Sr2PdAuIn4 (0 1 0) surface (space group Amm2), 11.4 Å film by r2SCAN+SOC → computed bandgap energy 0.00 eV
ZrNb2Mo2 (space group Cmcm) by DFT (r2SCAN) → computed bandgap energy 0.00 eV
ordered RbAlSe1.5S0.5 (space group P1) by WC → computed bandgap energy 2.70 eV
SnHgS2 (1 1 0) surface (space group P-1), 9.2 Å film by r2SCAN+SOC → computed bandgap energy 0.00 eV
ScHfN2 (space group P4/mmm), (110) surface, 4.5 Å film by hybrid DFT (HSE06) → computed bandgap energy 0.00 eV
Co5Cu2 (1 0 0) surface (space group Immm), 3.7 Å film by AM05 → computed bandgap energy 0.00 eV
La6NiSn2 (space group Fm-3m) by hybrid DFT (HSE06) → computed bandgap energy 0.00 eV
Sn2Pb3STe4 (space group Imm2) by PBEsol0 → computed bandgap energy 1.28 eV